Computed values

We ran DFT-r2SCAN on CN4Sc5 (No. 87) and found that its r2SCAN λ⟨ω²⟩ with spin-orbit correction where applied is 513 meV² and its logarithmic average phonon frequency ω_log in r2SCAN, including any spin-orbit correction is 43.7 meV.

When Cu6NaO8Sc (No. 200) is calculated with r2SCAN+U, the shear modulus μ is 55 GPa and the E is 148 GPa.

When the (011) surface of Ti6MoCo5 (Immm) is calculated with DFT-r2SCAN, the surface energy γ is 2.66 J/m².

We ran PBE0 on AlNa2O12P3Sn (No. 9) and found that its static dielectric constant is 7.0.